Calculations on a sheet of Ta2Sn4S10TeSe with PBE (remark: doubtful: it includes the strain energy of another functional's geometry) yield an energy of mixing from TaSn2S5Se and TaSn2S5Te as such sheets of 0.379 meV/atom.